When Li₁₁BiO₈ (C2/c, No. 15) is calculated with DFT-r2SCAN, the formation energy from the elements is -1.9 eV atom⁻¹.
When Rb₅AuSn₄ (P1̄, No. 2) is calculated with DFT-r2SCAN, the density is 4.10 g/cm³, the energy relative to competing phases is 33 meV per atom and the energy of cohesion is 2.35 eV atom⁻¹.
We ran r2SCAN+U+V (U and V by linear response) on RbReN3Cl5 (Immm) (element: Re) and found that its maximum local magnetic moment (r2SCAN+U+V) is 1.19 Bohr magnetons.
We ran r2SCANh on NiF₃ (nickel trifluoride) (R3̄, No. 148) and found that its total magnetic moment per atom is 0.2 μB/atom.